Computed values

[DFT-PBEsol] LaCuGa2Al (space group I-4m2): ρλ perpendicular to the c-axis = 18.50 10⁻¹⁶ Ω m², c-axis resistivity scaling figure of merit (ρ0λ) = 25.12 10⁻¹⁶ Ω m², Poisson's ratio (Voigt–Reuss–Hill average) = 0.259, longitudinal acoustic velocity (polycrystalline average) = 4.929 km/s, vt (polycrystal) = 2.810 km/s, elastic-constant Debye temperature TD = 350.6 K
[DFT-PBEsol] trigonal barium disilicide: ρλ perpendicular to the c-axis = 18.32 10⁻¹⁶ Ω m², c-axis resistivity scaling figure of merit (ρ0λ) = 24.35 10⁻¹⁶ Ω m²